First-principles data

PBE predicts that AuBr₄Cu₃ (space group I4/mmm, tetragonal) has a theoretical band gap of 0.00 eV.